crystal  space group  system  method  remark  surface energy per unit area [J m-2]  measured
rhombohedral Ta3C(10-17)  No. 166  -  r²SCAN  -  2.9  -
NbCoSi  Pnma  (012) surface, no spin  r²SCAN  -  2.9  -
orthorhombic BeCdS2(110)  No. 33  -  r2SCAN+rVV10  -  0.6  -
Sr3Pb2SnTe6  C2/m  (10-1) surface  r²SCAN  -  0.2  -
monoclinic WLaCaLiO6(010)  No. 4  -  r²SCAN  -  0.9  -
vysotskite (palladium(II) sulfide)  -  (101) surface plane  r²SCAN  -  0.9  -
hexagonal Cu2Ni3Y(21-31)  No. 191  NM calculation  r²SCAN  -  1.9  -
triclinic Sn4Ti15PdO40(001)  No. 2  -  r²SCAN  -  1.3  -
monoclinic FeNiBiSbS2(100)  No. 4  -  r2SCAN+rVV10  -  0.7  -
MgGa2GeN4  Pmn21  (230) surface  r²SCAN  -  1.8  -
triclinic Pa4AuTl11F32(011)  No. 1  -  r²SCAN  perhaps lowered by a distortion  0.2  -
tetragonal magnesium indium sulfide(114)  No. 121  -  r²SCAN  -  0.6  -
monoclinic Nb2Sn2O7(11-1)  No. 12  -  r²SCAN  -  0.3  -
monoclinic Ta4Cu3O12(111)  No. 12  -  r²SCAN  -  0.6  -
orthorhombic IrOsLaB2(110)  No. 43  -  r²SCAN  -  1.8  -
orthorhombic MnVP(101)  No. 62  -  r2SCAN+rVV10  -  2.5  -
trigonal selenium(01-11)  No. 152  -  r2SCAN+rVV10  -  0.3  Se (P3121): mean surface energy 0.291 J/m² (sessile drop)
hexagonal GaAg2(11-21)  No. 189  -  r²SCAN  -  0.8  -
Cu3Au-type Pt3Mg(111)  -  -  r²SCAN  -  1.6  -
cubic Ga5Bi3O12(211)  No. 230  -  r²SCAN  -  1.1  -
tetragonal ordered HfPtCuIn0.5Al0.5(101)  No. 115  -  r²SCAN  -  1.7  -
orthorhombic Ag5CuPt3(001)  No. 63  -  r2SCAN+rVV10  -  1.4  -
hexagonal Ni2Co(20-21)  No. 194  -  r²SCAN  -  2.4  -
orthorhombic RbTe3(010)  No. 63  -  r2SCAN+rVV10  -  0.2  -